Task: estimate the r2SCAN shifted to the HSE06 gap result for laurionite-type strontium hydroxide iodide.
Answer: direct-transition absorption onset at α = 1 × 10⁴ cm⁻¹ 5.00 eV, calculated blueshift of the absorption onset from the bandgap 0.13 eV, direct-transition absorption onset at α = 10 × 10⁴ cm⁻¹ 5.63 eV, α_dir(589 nm) 0.00 per μm and ideal solar cell efficiency for a 0.5 μm thick absorber with direct absorption only 0.0 %

Task: estimate the r2SCAN shifted to the HSE06 gap result for LiBiCuO3 in P-1.
Answer: direct-transition absorption onset at α = 1 × 10⁴ cm⁻¹ 3.47 eV, calculated blueshift of the absorption onset from the bandgap 0.59 eV, direct-transition absorption onset at α = 10 × 10⁴ cm⁻¹ 3.53 eV, α_dir(589 nm) 0.00 per μm and ideal solar cell efficiency for a 0.5 μm thick absorber with direct absorption only 1.1 %